Calculated properties

| crystal | symmetry | method | remark | E$_{mix}$ (ref. HfZr$_2$S$_3$Se$_3$ and HfTi$_2$S$_3$Se$_3$, both Cm) [meV atom⁻¹] |
|---|---|---|---|---|
| HfZrTiS3Se3 | Cm | PET-MAD-S 1.6 (machine-learned potential) | doubtful: it includes the strain energy of another functional's geometry | 9.507 |